Q: What does r²SCAN give for RuIrNi2Al4 [R-3m]?
A: The cell length a is 4.149 Å and the length of lattice vector c is 20.34 Å.